First-principles data

Crystal	Symmetry	System	Method	Remark	Migration barrier for O by vacancies in a neutral cell in all three directions, by HSE06 [eV]
lead nickel oxide PbNiO3	R3c	ion: O, by: vacancy, charge: 0, directions: 3	HSE06 (on a learned potential's structures, which DFT didn't relax again where its forces were small, with any size correction from that potential's own relaxations, and in HSE06's lattice)	here with no correction for the supercell's size	1.72